Simulation summary

Hf3Ta2S2Se8 (#1), point defect Br_Se (site 1 of 8), site fraction 1/16 by r2SCAN+D3(BJ) → density of electronic states g(E) within roughly 0.4 eV on either side of the Fermi level 0.228 states/eV per atom
ordered Hf0.5Zr1.5Pd (#99) by MS-PBEl → density of electronic states g(E) within roughly 0.2 eV on either side of the Fermi level 0.680 states/eV per atom
MgIrRhAl (#216), point defect Al_Rh (q = 0), 32-atom supercell, referenced to the pure elements by DFT (PBEsol) (remark: doubtful) → energy of formation 0.80 eV
SrAuSn2 (#63) by DFT (PBEsol) (remark: doubtful) → density of electronic states g(E) within roughly 0.2 eV on either side of the Fermi level 0.321 states/eV per atom